First-principles data

DFT-PBEsol predicts that a neutral vacant Rh site in tetragonal SrPdRhGe2 in P4/nmm (30-atom cell, chemical potentials of the pure elements) has a defect formation enthalpy ΔHf of 2.15 eV.
DFT-r2SCAN gives a neutral S self-interstitial in rhombohedral TiSn3S7Se in R3m (24-atom cell, chemical potentials of the pure elements) (remark: doubtful: the cell, or its vacuum, may be too small for this result) a defect formation enthalpy ΔHf of 1.06 eV.